DFT results

DFT (PBEsol) predicts that polar orthorhombic (Pca21) HfO2 with Lu on 6.25% of the cation sites and compensating vacancies on 1.56% of the O sites ((111) film at 0% biaxial strain, one quasi-random Hf30Lu2O63 cell, single domain, axis 1 the long one and 3 along the polarization as counted from fluorite) (remark: not checked against measurements) has an elastic stiffness coefficient c44 (Voigt notation) of 85 GPa, an elastic stiffness coefficient c55 (Voigt notation) of 82 GPa and an elastic stiffness coefficient c66 (Voigt notation) of 120 GPa.
r2SCAN+rVV10 gives polar orthorhombic (Pca21) ZrO2 with Y on 6.25% of the cation sites and V on 6.25% of the cation sites (stress-free, one quasi-random Zr28Y2V2O64 cell, single domain, axis 1 the long one and 3 along the polarization as counted from fluorite) (remark: not checked against measurements) an elastic stiffness coefficient c44 (Voigt notation) of 65 GPa, an elastic stiffness coefficient c55 (Voigt notation) of 45 GPa and an elastic stiffness coefficient c66 (Voigt notation) of 84 GPa.
DFT-LDA gives Gd-doped polar orthorhombic Hf$_{0.75}$Zr$_{0.25}$O$_2$ (Pca2₁) with Gd on 6.25% of cation sites and charge-compensating vacancies on 1.56% of O sites (unstressed, one Hf$_{23}$Zr$_7$Gd$_2$O$_{63}$ special quasi-random structure, single-domain, long axis labelled 1, positive 3 along the polarization relative to the fluorite parent phase) (remark: not checked against measurements) an elastic stiffness coefficient c44 (Voigt notation) of 88 GPa, an elastic stiffness coefficient c55 (Voigt notation) of 87 GPa and an elastic stiffness coefficient c66 (Voigt notation) of 123 GPa.
r2SCAN meta-GGA gives ZrO$_2$:(Sr,Nb) in the polar Pca2₁ phase, on 3.12% and 6.25% of cation sites respectively (unstressed, one Zr$_{29}$Nb$_2$SrO$_{64}$ special quasi-random structure, single-domain, long axis labelled 1, positive 3 along the polarization relative to the fluorite parent phase) (remark: not checked against measurements) an elastic stiffness coefficient c44 (Voigt notation) of 82 GPa, an elastic stiffness coefficient c55 (Voigt notation) of 78 GPa and an elastic stiffness coefficient c66 (Voigt notation) of 115 GPa.